Calculated properties

GeSi₃O₈ in C2/m was studied in r2SCAN meta-GGA, where its energy of formation equals -2.64 eV/atom.